Calculated properties

amorphous In-Ga oxide (In:Ga = 1:5), Ga atom (bonded to 4 O at 1.81 to 1.87 Å), defect-free, quenched sample 8 by r²SCAN (remark: such values missed their lab check; a learned potential made the glass) -> ⁷¹Ga quadrupolar coupling constant C_Q 15.2 MHz, asymmetry ηQ of the quadrupole coupling tensor 0.81
amorphous In-Ga-Zn-O (In:Ga:Zn = 1:1:2), Ga atom (bonded to 4 O; 2.70 Å from the defect) at interstitial H (charge +1; as a hydroxyl; nearest metals Ga at 2.4 Å, Zn at 2.5 Å, Ga at 2.7 Å, Zn at 2.8 Å and In at 2.9 Å) by HSE06 on r²SCAN geometries (remark: such values missed their lab check; a learned potential made the glass) -> ⁷¹Ga quadrupolar coupling constant C_Q 14.9 MHz
amorphous In-Ga-Zn-O (In:Ga:Zn = 3:2:1), Ga atom (neighbours O at 1.82, 1.87 and 1.90 Å; H at 1.65 Å; nearest metal In at 3.23 Å; 1.65 Å from the defect) at an O vacancy holding two H (charge +2; as one H on metal and a hydroxyl; the missing O was bonded to 2 In, 1 Ga and 1 Zn; nearest metals Zn at 1.8 Å, Ga at 1.9 Å, In at 2.8 Å, In at 2.8 Å and In at 3.2 Å) by LAK on r²SCAN geometries (remark: such values missed their lab check; a learned potential made the glass) -> ⁷¹Ga quadrupolar coupling constant C_Q -16.6 MHz, asymmetry ηQ of the quadrupole coupling tensor 0.27
amorphous In-Ga-Zn oxide (In:Ga:Zn = 2:3:1), Ga atom (bonded to 5 O at 1.81 to 2.06 Å), defect-free, quenched sample 6 by r²SCAN (remark: such values missed their lab check; a learned potential made the glass) -> ⁷¹Ga quadrupolar coupling constant C_Q -36.7 MHz, asymmetry ηQ of the quadrupole coupling tensor 0.40
amorphous gallium zinc oxide with an atomic Ga:Zn ratio of 2:1, Ga atom (bonded to 4 O at 1.83 to 1.89 Å) (the highest in coupling of 3 such), defect-free, quenched sample 7 by HSE06 on r²SCAN geometries (remark: such values missed their lab check; a learned potential made the glass) -> ⁷¹Ga quadrupolar coupling constant C_Q 19.0 MHz
amorphous In-Ga-Zn oxide (In:Ga:Zn = 4:2:3), Ga atom (neighbours O at 1.84 and 1.88 Å; H at 1.56 and 1.67 Å; nearest metal Zn at 2.93 Å; 1.55 Å from the defect) at an O vacancy holding two H (charge 0; as two H on metals; the missing O was bonded to 1 In, 1 Ga and 2 Zn; nearest metals Ga at 1.6 Å, Zn at 1.9 Å, In at 2.5 Å, Zn at 2.7 Å and Zn at 3.4 Å) by HSE06 on r²SCAN geometries (remark: such values missed their lab check; a learned potential made the glass) -> ⁷¹Ga quadrupolar coupling constant C_Q -22.2 MHz, asymmetry ηQ of the quadrupole coupling tensor 0.08
amorphous In-Ga-Zn oxide (In:Ga:Zn = 1:4:1), Ga atom (bonded to 4 O; 2.93 Å from the defect) at an O vacancy holding two H (charge +2; as one H on metal and a hydroxyl; the missing O was bonded to 2 Ga and 1 Zn; nearest metals Ga at 1.9 Å, Ga at 2.2 Å, Zn at 2.6 Å, Ga at 3.0 Å and Ga at 3.6 Å) by HSE06 on r²SCAN geometries (remark: such values missed their lab check; a learned potential made the glass) -> ⁷¹Ga quadrupolar coupling constant C_Q 21.3 MHz
amorphous indium gallium oxide with an atomic In:Ga ratio of 1:2, Ga atom (bonded to 4 O; to 5 O without the defect; 2.44 Å from the defect) at an O vacancy holding one H (charge -1; as H on metal; the missing O was bonded to 1 In and 2 Ga; nearest metals Ga at 1.8 Å, In at 2.1 Å, Ga at 2.4 Å, In at 3.0 Å and Ga at 3.6 Å) by r²SCAN (remark: such values missed their lab check; a learned potential made the glass; it may ionize in a larger cell; metals trap two of the electrons, and in HSE06 such forms are almost never as stable as charge +1) -> ⁷¹Ga quadrupolar coupling constant C_Q 21.0 MHz, asymmetry ηQ of the quadrupole coupling tensor 0.22
amorphous gallium zinc oxide with an atomic Ga:Zn ratio of 5:1, Ga atom (with a share of the trapped electrons; neighbours O at 1.88, 1.92 and 1.95 Å; nearest metal Ga at 2.49 Å; 4.66 Å from the defect) at interstitial H (charge -1; as a hydroxyl; nearest metals Ga at 2.4 Å, Ga at 2.5 Å, Ga at 2.6 Å, Ga at 2.6 Å and Ga at 2.9 Å) by HSE06 on r²SCAN geometries (remark: such values missed their lab check; a learned potential made the glass; metals trap two of the electrons; includes a lasting rearrangement of the glass; the sign means little, as η is near 1) -> ⁷¹Ga quadrupolar coupling constant C_Q 16.0 MHz, asymmetry ηQ of the quadrupole coupling tensor 0.95
amorphous form of Ga2O3, Ga atom (bonded to 5 O; to 4 O without the defect; 2.84 Å from the defect) at an O vacancy (charge 0; the missing O was bonded to 3 Ga; nearest metals Ga at 1.4 Å, Ga at 1.5 Å, Ga at 2.8 Å, Ga at 3.2 Å and Ga at 3.3 Å) by HSE06 on r²SCAN geometries (remark: such values missed their lab check; a learned potential made the glass) -> ⁷¹Ga quadrupolar coupling constant C_Q 19.8 MHz
amorphous In-Ga-Zn-O (In:Ga:Zn = 2:1:1), Ga atom (neighbours O at 1.82, 1.83 and 1.93 Å; H at 1.57 Å; nearest metal In at 3.13 Å; 1.57 Å from the defect) at an O vacancy holding one H (charge -1; as H on metal; the missing O was bonded to 1 In and 2 Ga; nearest metals Ga at 1.9 Å, Ga at 2.0 Å, In at 2.3 Å, In at 3.0 Å and Zn at 3.5 Å) by r²SCAN (remark: such values missed their lab check; a learned potential made the glass; it may ionize in a larger cell; metals trap two of the electrons, and in HSE06 such forms are almost never as stable as charge +1) -> ⁷¹Ga quadrupolar coupling constant C_Q 21.5 MHz, asymmetry ηQ of the quadrupole coupling tensor 0.22
amorphous InGaZnO4 (cooled at 3 K/ps), Ga atom (bonded to 4 O; 3.30 Å from the defect) at an O vacancy holding two H (charge +2; as one H on metal and a hydroxyl; the missing O was bonded to 2 In and 2 Zn; nearest metals In at 2.1 Å, In at 2.1 Å, Zn at 2.2 Å, Zn at 2.5 Å and Ga at 3.4 Å) by HSE06 on r²SCAN geometries (remark: such values missed their lab check; a learned potential made the glass) -> ⁷¹Ga quadrupolar coupling constant C_Q 12.0 MHz
amorphous In-Ga oxide (In:Ga = 1:1), Ga atom (with a share of the trapped electrons; neighbours O at 1.90, 1.92 and 1.94 Å; nearest metal In at 2.65 Å; 1.74 Å from the defect) at an O vacancy with one H 3.2 Å away (charge -1; as H on metal; the missing O was bonded to 1 In and 2 Ga; the metals nearest to the vacant site are In at 1.7 Å, Ga at 1.7 Å, Ga at 2.2 Å, Ga at 2.6 Å and Ga at 3.5 Å) by LAK on r²SCAN geometries (remark: such values missed their lab check; a learned potential made the glass; metals trap two of the electrons, and in HSE06 such forms are almost never as stable as charge +1; includes a lasting rearrangement of the glass) -> ⁷¹Ga quadrupolar coupling constant C_Q -26.5 MHz, asymmetry ηQ of the quadrupole coupling tensor 0.51
amorphous Ga-Zn oxide (Ga:Zn = 1:1), Ga atom (bonded to 5 O; to 4 O without the defect; 3.77 Å from the defect) at an O vacancy (charge 0; the missing O was bonded to 2 Ga and 1 Zn; nearest metals Ga at 1.5 Å, Ga at 1.6 Å, Zn at 2.3 Å, Zn at 3.3 Å and Ga at 3.6 Å) by HSE06 on r²SCAN geometries (remark: such values missed their lab check; a learned potential made the glass) -> ⁷¹Ga quadrupolar coupling constant C_Q -18.9 MHz
amorphous In-Ga-Zn-O (In:Ga:Zn = 1:2:1), Ga atom (bonded to 4 O; 2.46 Å from the defect) at interstitial H (charge -1; as a hydroxyl; nearest metals Ga at 2.5 Å, In at 2.7 Å, In at 3.0 Å, Ga at 3.1 Å and Zn at 3.1 Å) by LAK on r²SCAN geometries (remark: such values missed their lab check; a learned potential made the glass; it may ionize in a larger cell; metals trap two of the electrons, and in HSE06 such forms are almost never as stable as charge +1) -> ⁷¹Ga quadrupolar coupling constant C_Q 13.7 MHz
amorphous In-Ga oxide (In:Ga = 2:1), Ga atom (neighbours O at 1.83, 1.89 and 1.90 Å; H at 1.53 Å; nearest metal Ga at 2.88 Å; 1.53 Å from the defect) at interstitial H (charge -1; as H on metal; nearest metals Ga at 1.5 Å, In at 2.5 Å, Ga at 2.6 Å, Ga at 3.1 Å and In at 3.4 Å) by LAK on r²SCAN geometries (remark: such values missed their lab check; a learned potential made the glass; usually not the lowest form at this charge; includes a lasting rearrangement of the glass) -> ⁷¹Ga quadrupolar coupling constant C_Q -29.2 MHz, asymmetry ηQ of the quadrupole coupling tensor 0.27